Formula & Space group & Case & Method & Remark & Isotropic part of the ¹³⁹La hyperfine tensor [MHz] & b(¹³⁹La) (A∥ = a_iso + 2b) [MHz] \\
\hline
hexagonal La2O3 & #164 & point defect F_O, charge 0, spin 1/2, on the O site with 6 La at a mean 2.73 Å, about C3v symmetry, nucleus: La with 7 O at 2.35 to 2.73 Å, 3.88 Å from the atom with the most spin, mean of 3 alike & r2SCAN on HSE06 geometries & hardly checked against measurements for such a metal; this charge is never the stable one; the defect's images may have set the spin's place; the orbital term is left out, and may be large; the isotropic part lacks core polarization & 1.62 & -0.07 \\